Calculated properties

A neutral vacant Pt site (site 2 of 2) in Pt<sub>4</sub>Cu<sub>3</sub> [R3] (28-atom cell, Cu-rich) was studied in r²SCAN+D3(BJ) (remark: doubtful: it includes the strain energy of another functional's geometry), where its formation energy equals 1.43 eV. Neutral Sc on the Pt site in BaSc<sub>2</sub>Pt<sub>2</sub> [I4/mmm] (25-atom cell, from the pure elements) was studied in PET-MAD-S 1.6 (machine-learned potential), where its formation energy equals 4.03 eV. Neutral Ag on the Al site (next to 4 Ag and 8 Al) in Ag<sub>3</sub>Al<sub>5</sub> [P2/m] (32-atom cell, Ag-rich) was studied in r2SCAN, where its formation energy equals 0.03 eV. A neutral vacant Al site (next to 6 Al, 2 Ga and 4 Zn) in Zn<sub>2</sub>Ga<sub>2</sub>Al<sub>3</sub> [P-1] (28-atom cell, from the pure elements) was studied in LDA (remark: doubtful: it includes the strain energy of another functional's geometry), where its formation energy equals 0.34 eV. The neutral Cs self-interstitial in CsVN<sub>2</sub> [Fd-3m] (32-atom cell, from the pure elements) was studied in r2SCAN (remark: doubtful), where its formation energy equals 5.90 eV. Within HSE06, a neutral vacant Sr site in Ba<sub>2</sub>SrAg [R3m] (28-atom cell, from the pure elements) (remark: doubtful: it includes the strain energy of another functional's geometry) is found to have a formation energy of 0.69 eV. Within LDA, a neutral vacant Te site (site 5 of 5) in Zr<sub>3</sub>SeTe<sub>5</sub> [P3m1] (36-atom cell, from the pure elements) (remark: doubtful: it includes the strain energy of another functional's geometry) is found to have a formation energy of 3.14 eV. Within HSE06, neutral H at an interstitial site in double perovskite LiLa<sub>2</sub>SbO<sub>6</sub> (40-atom cell, from the pure elements) (remark: doubtful: it includes the strain energy of another functional's geometry) is found to have a formation energy of 2.18 eV. A neutral vacant Cu site in Pt<sub>2</sub>CuAl [I4/mmm] (32-atom cell, from the pure elements) was studied in AM05 (remark: doubtful: it includes the strain energy of another functional's geometry), where its formation energy equals 1.00 eV. A neutral vacant N site (site 2 of 2) in Zr<sub>3</sub>N<sub>2</sub> [R3m] (35-atom cell, N-rich) was studied in r2SCAN, where its formation energy equals 3.25 eV. Within LDA, a neutral vacant Ge site in LaNi<sub>2</sub>GeN [C2/c] (30-atom cell, from the pure elements) (remark: doubtful: it includes the strain energy of another functional's geometry) is found to have a formation energy of 3.06 eV. Within PBEsol, a neutral Cu interstitial in BaLaF5 [C2/c] (28-atom cell, from the pure elements) is found to have a formation energy of 4.48 eV.